inverse spinel NiAl2O4 [No. 74] by r2SCAN+U → average net Bader charge per Ni atom 1.33 e, average net Bader charge per Al atom 2.58 e, average net Bader charge per O atom -1.62 e
SrAuGa3 [I4mm] by r2SCAN meta-GGA → average net Bader charge per Sr atom 1.41 e, average net Bader charge per Au atom -1.23 e, average net Bader charge per Ga atom -0.06 e